Calculated properties

WO(C₂H₅)F₃ adsorbed on the W(110) surface was studied in rev-vdW-DF2, where its shortest bond from adsorbate W to surface W equals 2.60 Å, its shortest bond from adsorbate C to surface W equals 2.53 Å, its shortest bond from adsorbate H to surface W equals 2.00 Å, its shortest bond from adsorbate F to surface W equals 2.15 Å, its shortest bond from adsorbate O to surface W equals 2.08 Å and its W-C bond length within the adsorbate equals 2.18 Å.